DFT results

According to r²SCAN+rVV10, the (100) half-Heusler BiNiSc surface (non-spin-polarized) (remark: may be polar) has a surface energy per unit area of 1.62 J/m².